HSE06 predicts that the (10-14) surface of Ba3SrNb2O9 (space group P63/m) (ending in 2 O over O, from the bulk band edges) has an electron affinity of 1.16 eV.
r²SCAN predicts that the (1 0 0) surface of MgBeO2 (space group Pna2_1) (MgO termination above Be, from the bulk band edges) has an electron affinity of 0.52 eV.